Simulation summary

Calculations on CdZnGe4O10 (space group Amm2, no. 38) with DFT-r2SCAN yield an effective mass of electrons of 0.24 m_e. With DFT-r2SCAN, we obtain for Ag2GaAlS4 (space group I-4, no. 82) an effective mass of electrons of 0.21 m_e. Calculations on CaCdSi2O6 (space group C2/c) with PBE+D3(BJ) yield an effective mass of electrons of 0.41 m_e. Calculations on Al2TaNbO8 (space group Cm, no. 8) with r²SCAN+rVV10 yield an effective mass of electrons of 1.53 m_e. With DFT-PBE, we obtain for LaLuAl2O6 (space group I-42m, no. 121) an effective mass of electrons of 0.73 m_e. Calculations on zinc-blende GaP (space group F-43m) with PW91 yield an effective mass of electrons of 0.31 m_e. In the lab, GaP (F-43m) shows an electron mass of 0.35 m_e (zincblende, X minimum). Calculations on Na2LiClBr2 (space group P3m1, no. 156) with DFT-PBEsol yield an effective mass of electrons of 0.35 m_e. Calculations on Zr3TiSe8 (space group Pmm2, no. 25) with DFT-PBEsol (remark: doubtful: the gap is so narrow that the bands may be inverted) yield an effective mass of electrons of 1.15 m_e. Calculations on Ga3Sc2AlPN5 (space group P3) with DFT-PBE yield an effective mass of electrons of 0.46 m_e. With DFT-PBE, we obtain for Ge2N2O (space group Cmc21) (+2% biaxial strain in the (100) plane, other dimensions held) an effective mass of electrons of 0.30 m_e. Calculations on PbZrO3 (space group P4mm) (on the lattice of PbTiO3) with DFT-r2SCAN yield an effective mass of electrons of 0.32 m_e. Calculations on MgZn5O6 (space group R3, no. 146) (+2% biaxial strain in the (0001) plane, other dimensions held) with DFT-PBE yield an effective mass of electrons of 0.19 m_e. Calculations on In5AlN6 (space group P31m, no. 157) with DFT (LDA) (remark: doubtful: the gap is so narrow that the bands may be inverted) yield an effective mass of electrons of 0.05 m_e. With WC, we obtain for Li16Ta2As8O (space group R-3, no. 148) an effective mass of electrons of 0.47 m_e. With DFT-PBEsol, we obtain for KCuTiN2 (space group P-4m2, no. 115) an effective mass of electrons of 0.45 m_e. Calculations on BAl3N4 (space group Cm) with DFT-r2SCAN yield an effective mass of electrons of 0.50 m_e.